Calculated properties

DFT (PBE) gives ordered VW0.5Mo0.5O4 [P-6m2] a theoretical band gap of 0.00 eV.
MS2 predicts that SrC2N2Se2 [C2/c] (uniaxial strain ∥ [001]: -3.6%, transverse dimensions constant) has a theoretical band gap of 3.49 eV.